Calculated properties

Calculations on Sc₃InGa₂N₆ (P2/m, #10) with r2SCAN yield an average electron effective mass of 0.35 m_0.
Calculations on a 2D slab of bulk Janus 3R-MoSSe (2L) with LDA yield an average electron effective mass of 0.53 m_0.
Calculations on BaSr₃Al₂Nb₂O₁₂ (I4mm, #107) with r2SCAN (remark: doubtful) yield an average electron effective mass of 0.44 m_0.
With PBE+D3(BJ), we obtain for a 2D slab of AgGaBr₄ (C2/m, #12) (1-layer) (remark: doubtful) an average electron effective mass of 0.67 m_0.
Calculations on Be₂CdZnSe₄ (Cm, #8) with r2SCAN yield an average electron effective mass of 0.19 m_0.
Calculations on BaSrTe2O6 (Pm) with r2SCAN yield an average electron effective mass of 1.62 m_0.
Calculations on TlPbI₃ (Cmcm, #63) with AM05 yield an average electron effective mass of 0.33 m_0.
Calculations on InGa₂Al₃As₄P₂ (P1, #1) with PBE yield an average electron effective mass of 0.10 m_0.
With PBEsol, we obtain for MgCdZn₄O₆ (R3, #146) an average electron effective mass of 0.16 m_0.
Calculations on Al₅InAs₅P (Cm, #8) with PBEsol (remark: doubtful) yield an average electron effective mass of 0.32 m_0.
Calculations on PbGe₂Si₉C₁₂ (P3m1, #156) with GFN1-xTB (tight binding) yield an average electron effective mass of 0.48 m_0.
With PBE, we obtain for Cu₆BrCl₅ (P31m, #157) an average electron effective mass of 0.21 m_0.